Calculated properties

In$_2$MgBa [No. 166]; r²SCAN; electrons per atom (filled shells, Ba 5p): 6.0; band centre from the Fermi level (filled shells, Ba 5p): -13.98 eV; electrons per atom (filled shells, In 5s): 1.5; band centre from the Fermi level (filled shells, In 5s): -5.14 eV; electrons per atom (filled shells, In 5p): 2.8; band centre from the Fermi level (filled shells, In 5p): -1.83 eV
C$_{12}$H$_{24}$MnN$_{10}$O$_{10}$ [No. 2]; r2SCAN+rVV10; electrons per atom (filled shells, Mn 3d): 5.2; band centre from the valence band top (filled shells, Mn 3d): -1.54 eV; electrons per atom (filled shells, C 2p): 2.3; band centre from the valence band top (filled shells, C 2p): -6.99 eV; electrons per atom (filled shells, O 2p): 4.9; band centre from the valence band top (filled shells, O 2p): -5.45 eV
barium bismuth tantalate [No. 36]; r²SCAN; electrons per atom (filled shells, Ta 5d): 2.4; band centre from the valence band top (filled shells, Ta 5d): -3.59 eV; electrons per atom (filled shells, O 2p): 5.0; band centre from the valence band top (filled shells, O 2p): -2.20 eV
Zn$_2$MgCa$_2$ [No. 65]; r²SCAN; electrons per atom (filled shells, Zn 3d): 10; band centre from the Fermi level (filled shells, Zn 3d): -7.40 eV
ReGdH$_9$ [No. 194]; r²SCAN; electrons per atom (filled shells, H 1s): 1.1; band centre from the valence band top (filled shells, H 1s): -6.19 eV
Zn$_8$Pt$_2$Mn [No. 71]; r²SCAN; electrons per atom (filled shells, Mn 3d): 5.8; band centre from the Fermi level (filled shells, Mn 3d): -3.03 eV; electrons per atom (filled shells, Pt 5d): 9.4; band centre from the Fermi level (filled shells, Pt 5d): -3.63 eV; electrons per atom (filled shells, Zn 3d): 10; band centre from the Fermi level (filled shells, Zn 3d): -7.60 eV
Ag$_2$IF·H$_2$O [No. 4]; r2SCAN+rVV10; electrons per atom (filled shells, I 5p): 5.3; band centre from the valence band top (filled shells, I 5p): -2.56 eV; electrons per atom (filled shells, F 2p): 5.7; band centre from the valence band top (filled shells, F 2p): -3.68 eV
C$_{13}$H$_{10}$BF$_2$N$_3$ [No. 9]; r2SCAN+rVV10; electrons per atom (filled shells, N 2p): 3.5; band centre from the valence band top (filled shells, N 2p): -5.78 eV; electrons per atom (filled shells, F 2p): 5.5; band centre from the valence band top (filled shells, F 2p): -4.91 eV
BaMgH4 [Cmcm]; r²SCAN; electrons per atom (filled shells, Ba 5p): 6.0; band centre from the valence band top (filled shells, Ba 5p): -12.37 eV; electrons per atom (filled shells, H 1s): 1.6; band centre from the valence band top (filled shells, H 1s): -2.42 eV
RhIrSe6 [P-1]; r²SCAN; electrons per atom (filled shells, Rh 4d): 8.0; band centre from the Fermi level (filled shells, Rh 4d): -3.13 eV; electrons per atom (filled shells, Ir 5d): 7.7; band centre from the Fermi level (filled shells, Ir 5d): -3.31 eV; electrons per atom (filled shells, Se 4p): 4.1; band centre from the Fermi level (filled shells, Se 4p): -3.92 eV
AlPuB$_4$ [No. 55]; r²SCAN; electrons per atom (filled shells, B 2p): 2.4; band centre from the Fermi level (filled shells, B 2p): -4.31 eV
Sc6Mg5Ag [Cmmm]; r²SCAN; electrons per atom (filled shells, Sc 3d): 2.0; band centre from the Fermi level (filled shells, Sc 3d): -1.04 eV; electrons per atom (filled shells, Ag 4d): 9.7; band centre from the Fermi level (filled shells, Ag 4d): -5.10 eV
Ir$_4$Tm$_5$Ge$_{10}$ [No. 127]; r²SCAN; electrons per atom (filled shells, Ge 4p): 2.8; band centre from the Fermi level (filled shells, Ge 4p): -3.60 eV
Rh$_4$Sc$_3$Ca [No. 166]; r²SCAN; electrons per atom (filled shells, Sc 3d): 1.7; band centre from the Fermi level (filled shells, Sc 3d): -2.41 eV; electrons per atom (filled shells, Rh 4d): 8.5; band centre from the Fermi level (filled shells, Rh 4d): -2.48 eV
PtMnSi [No. 187]; r²SCAN; electrons per atom (filled shells, Mn 3d): 5.6; band centre from the Fermi level (filled shells, Mn 3d): -3.27 eV; electrons per atom (filled shells, Pt 5d): 9.0; band centre from the Fermi level (filled shells, Pt 5d): -4.55 eV; electrons per atom (filled shells, Si 3p): 3.1; band centre from the Fermi level (filled shells, Si 3p): -4.64 eV
MgCaSe$_2$ [No. 63]; r2SCAN+rVV10; electrons per atom (filled shells, Se 4p): 5.4; band centre from the valence band top (filled shells, Se 4p): -1.83 eV